DFT results

Task: estimate the PBE result for Ge2NiPt3Si2 (space group Pm, monoclinic) (+1.6% (010) biaxial strain).
Answer: electronic density of states near the Fermi level (within about 0.2 eV) 0.310 states/eV per atom, energy relative to the unstrained structure 4.175 meV atom⁻¹ and mean biaxial stress (tension positive) 2.693 GPa

Q: What does RPBE give for CuGaW2O8 (space group P2)?
A: The enthalpy of formation is -1.68 eV per atom.